Computed values

LDA predicts that Cl substituting for Se (site 4 of 4) in Ta2CrSe4Te2 [P3m1] (25% Cl) (remark: not the ground state; doubtful) has a N(E) within ~0.4 eV of EF of 0.448 states/eV per atom.
LDA predicts that a mercury substitutional on zinc (site 2 of 5) in CaYZn₁₀ [Pmmm, #47] (1 in every 20 substituted) has a N(E) within ~0.4 eV of EF of 0.326 states/eV per atom.
vdW-DF-cx gives tetragonal Cu₃AsS₄ (remark: doubtful: the average over energy may be far from the value at the Fermi level itself, and can even change the other way) a N(E) within ~0.4 eV of EF of 0.208 states/eV per atom.
HSE06 predicts that Hf substituting for Zr (site 1 of 2) in Zr4C2TeSe [P-6m2] (1 in 16) has a N(E) within ~0.4 eV of EF of 0.192 states/eV per atom.
HSE03 predicts that an aluminum substitutional on silicon in BaIr₄Si₄ [I4/m, #87] (1 in every 12 substituted) has a N(E) within ~0.4 eV of EF of 0.239 states/eV per atom.
r2SCAN gives MnGaAl [Amm2] a N(E) within ~0.4 eV of EF of 0.436 states/eV per atom, a spin polarisation near the Fermi level of -18.16 % and a largest atomic spin magnetic moment of 2.370 μB.
PBEsol predicts that HfWTi2O8 [C2] has a N(E) within ~0.4 eV of EF of 0.571 states/eV per atom, a spin polarisation near the Fermi level of 41.78 % and a largest atomic spin magnetic moment of 0.355 μB.
HSE06 gives a gallium substitutional on aluminum (site 1 of 2) in Ti₃TaAl₄ [C2/m, #12] (1 in every 16 substituted) a N(E) within ~0.4 eV of EF of 0.497 states/eV per atom.
PBEsol gives a copper substitutional on silver in BeAg₂SnTe₄ [I4̄2m, #121] (1 in every 8 substituted) (remark: doubtful: the average over energy may be far from the value at the Fermi level itself, and can even change the other way) a N(E) within ~0.4 eV of EF of 0.265 states/eV per atom.
r2SCAN+D3(BJ) gives ordered PtS₁.₅Te₀.₅ [P1, #1] a N(E) within ~0.4 eV of EF of 0.177 states/eV per atom.
HSE06 gives a neutral oxygen vacancy defect (site 4 of 4) in Mn₃TeO₈ [P2, #3] (24 atoms/cell) (remark: doubtful: the cell's symmetry or starting geometry may have kept it from a lower structure) a N(E) within ~0.4 eV of EF of 0.089 states/eV per atom, a spin polarisation near the Fermi level of 68.08 %, a net spin magnetisation per cell of 20 μB and a largest atomic spin magnetic moment of 3.500 μB.
HSE06 predicts that an antimony substitutional on bismuth in Pd₆ZnBi [P4/mmm, #123] (1 in every 4 substituted) has a N(E) within ~0.4 eV of EF of 0.497 states/eV per atom.
PBEsol gives Ba₂Ta₁₅O₃₂ [R3̄, #148] a N(E) within ~0.4 eV of EF of 0.198 states/eV per atom, a modulus of rigidity (Hill average) of 72.17 GPa, an E_Hill of 183.9 GPa, a C11 of 247.2 GPa, a C12 of 77.45 GPa and a C13 of 97.21 GPa.
PBEsol gives YScCu₂Ga₂ [P3̄m1, #164] a N(E) within ~0.4 eV of EF of 0.566 states/eV per atom.
MS-PBEl gives a neutral selenium vacancy defect (site 3 of 5) in ordered NbWS₁.₅Se₂.₅ [Pm, #6] (24 atoms/cell) a N(E) within ~0.4 eV of EF of 0.411 states/eV per atom.
PBEsol gives MnCr₂Co₆Ge₃ [C2/m, #12] a N(E) within ~0.4 eV of EF of 0.631 states/eV per atom, a spin polarisation near the Fermi level of 65.73 %, a largest atomic spin magnetic moment of 2.878 μB and a ΔH_mix relative to MnCo₂Ge (P4/mmm) and CrCo₂Ge (P4/mmm) of 3.166 meV per atom.